Simulation summary

We ran r²SCAN ΔSCF on r²SCAN+rVV10 geometries on a C atom (bonded to H, N and C; one of 2 alike) of intact adsorbed pyridine on Si(100)-(2×1) with the dangling bond of every dimer atom saturated by one F (adsorption density 0.85 nm⁻²) (remark: not checked against measurements; at best metastable, as a reacted form is lower) and found that its initial-state part of the C 1s shift (relative to C bonded to H, N and C in gaseous pyridine) is 2.99 eV.
We ran r²SCAN on ZnO (P63mc) with Se on 6.25% of the O sites (2.6×10²¹ cm⁻³) (periodic array of neutral dopants, at the undoped r2SCAN lattice, no spin-orbit coupling) (remark: not checked against measurements) and found that its cell volume times rms matrix element of the dopant potential between conduction states separated by 0.60 Å⁻¹ and lying 1.05 eV from the band edge is 46 eV Å³.